DFT results

PBEsol predicts that the (0001) surface of Pd3Cu [P63/mmc] (11.1 Å film) has a specific surface energy of 1.59 J/m².
PBEsol gives the (100) surface of tetragonal Zn<sub>5</sub>Zr<sub>2</sub>Sc [I4/mmm, tetragonal] (film thickness 4.4 Å) a specific surface energy of 1.60 J/m².
r2SCAN+rVV10 predicts that the (001) surface of orthorhombic Al<sub>2</sub>NiSc [Cmcm, orthorhombic] (film thickness 6.6 Å) has a specific surface energy of 2.25 J/m².
SOGGA predicts that the (10-10) surface of hexagonal AlAuCa [P-62m, hexagonal] (film thickness 18.5 Å) has a specific surface energy of 1.04 J/m².
r2SCAN+SOC predicts that the (110) surface of tetragonal ZnAgTi<sub>4</sub> [P4/mmm, tetragonal] (film thickness 8.3 Å) (remark: doubtful: it includes the strain energy of another functional's geometry) has a specific surface energy of 2.10 J/m².
LDA gives the (010) surface of orthorhombic CaBa<sub>5</sub> [Amm2, orthorhombic] (film thickness 8.5 Å) (remark: doubtful: the cells may differ in a second way, such as a distortion that only some of them made, so their differences needn't come from the stated change) a specific surface energy of 0.67 J/m².
SevenNet-l3i5 (machine-learned potential) gives the (001) surface of ZrNiSi [I4/mmm] (12.9 Å film) a specific surface energy of 1.75 J/m².
PET-OMat-S (machine-learned potential) predicts that the (100) surface of orthorhombic SnCu<sub>2</sub>Te<sub>3</sub> [Imm2, orthorhombic] (film thickness 6.5 Å) has a specific surface energy of 0.30 J/m².
PBEsol gives the (010) surface of monoclinic AgLa<sub>2</sub>Si<sub>2</sub> [C2/m, monoclinic] (film thickness 4.4 Å) a specific surface energy of 1.19 J/m².
PBEsol predicts that the (10-11) surface of rhombohedral Ga<sub>2</sub>Fe<sub>3</sub> [R-3m, rhombohedral] (film thickness 8.3 Å) has a specific surface energy of 1.93 J/m².
r2SCAN+SOC predicts that the (010) surface of orthorhombic In<sub>2</sub>Au<sub>3</sub>Sb [Cmcm, orthorhombic] (film thickness 11.1 Å) (remark: doubtful: it includes the strain energy of another functional's geometry) has a specific surface energy of 0.67 J/m².
HSE06 predicts that the (010) surface of orthorhombic InPt<sub>5</sub> [Cmmm, orthorhombic] (film thickness 11.9 Å) (remark: doubtful: it includes the strain energy of another functional's geometry) has a specific surface energy of 1.95 J/m².